{"formula": "bare Ru(0001) slab", "case": "reaction [C5H6O2]H* + Ta(NMe2)5 → [C5H6O2]Ta(NMe2)4* + HNMe2 (Ta(NMe2)5 = pentakis(dimethylamido)tantalum) at a full inhibitor layer of acetylacetone (enol) (bound by Hacac → C5H7O2* + ½ H2; 2.5 per nm²), 1.57 nm² cell", "xc": "rev-vdW-DF2//r²SCAN+rVV10", "remark": "not checked against measurements", "reaction energy with the products still adsorbed, referenced to the separated reactants [eV]": -1.01, "net reaction energy with reactants and products at infinite separation [eV]": -0.46}
{"formula": "elementary step AlH(CH3)2Cl* → Al(CH3)2Cl* + H* at the Al/Rh-terminated (110) surface of RhAl", "xc": "RPBE//rev-vdW-DF2", "remark": "this method puts whole depositions too far uphill; a bond is so stretched that an adsorbate may be little more than its pieces", "reaction energy with each species adsorbed separately [eV]": -0.02}
{"formula": "the reaction MoO2(CH3)Cl* + H* → MoO2Cl* + CH4* on Mo(110)", "xc": "RPBE//rev-vdW-DF2", "remark": "this method puts whole depositions too far uphill", "reaction energy with each species adsorbed separately [eV]": -0.12}
{"formula": "Zn(C2H5)F* → Zn(C2H5)* + F* on W(110)", "xc": "RPBE//rev-vdW-DF2", "remark": "this method puts whole depositions too far uphill; an adsorbate has partly split", "reaction energy with each species adsorbed separately [eV]": -0.10}